Simulation summary

compound	symmetry	theory	volume [Å3/atom]
indium selenide bromide	P63mc	PBEsol+D3	27.0